Crystal & Space group & Functional & Result \\
\hline
orthorhombic Ta$_6$W$_5$Ge & No. 71 & DFT (r2SCAN) & product of resistivity and electron mean free path along the least favourable axis 16.2 ×10⁻¹⁶ Ω m² \\
monoclinic Ba$_3$PdGa$_2$ & No. 15 & DFT (r2SCAN) & product of resistivity and electron mean free path along the least favourable axis 87.8 ×10⁻¹⁶ Ω m² \\
hexagonal Zr$_3$RhAu$_2$Al$_3$ & No. 189 & DFT (r2SCAN) & product of resistivity and electron mean free path along the least favourable axis 52.2 ×10⁻¹⁶ Ω m² \\
tetragonal LaYSb & No. 139 & r²SCAN+rVV10 & product of resistivity and electron mean free path along the least favourable axis 41.5 ×10⁻¹⁶ Ω m²; current spin polarization 6 % \\
tetragonal Hf$_4$Co$_3$Ru & No. 139 & DFT (r2SCAN) & product of resistivity and electron mean free path along the least favourable axis 18.0 ×10⁻¹⁶ Ω m²; current spin polarization 49 % \\
orthorhombic Y$_3$Ag & No. 62 & DFT (r2SCAN) & product of resistivity and electron mean free path along the least favourable axis 64.6 ×10⁻¹⁶ Ω m² \\
tetragonal La$_2$Pd$_2$Al & No. 127 & DFT (r2SCAN) & product of resistivity and electron mean free path along the least favourable axis 19.5 ×10⁻¹⁶ Ω m² \\
orthorhombic Ag$_2$Au$_6$Sb & No. 65 & DFT (r2SCAN) & product of resistivity and electron mean free path along the least favourable axis 19.0 ×10⁻¹⁶ Ω m² \\
B1 Co4 Sm1 & P6/mmm, #191 & DFT (r2SCAN) & product of resistivity and electron mean free path along the least favourable axis 19.5 ×10⁻¹⁶ Ω m²; current spin polarization 36 % \\
HfZr3Cu4 & Cm & DFT (r2SCAN) & product of resistivity and electron mean free path along the least favourable axis 24.1 ×10⁻¹⁶ Ω m² \\
tetragonal Pd$_4$Au$_5$Zn & No. 123 & DFT (r2SCAN) & product of resistivity and electron mean free path along the least favourable axis 15.1 ×10⁻¹⁶ Ω m² \\
monoclinic Zr$_3$Cu$_4$Zn$_4$ & No. 12 & DFT (r2SCAN) & product of resistivity and electron mean free path along the least favourable axis 22.9 ×10⁻¹⁶ Ω m² \\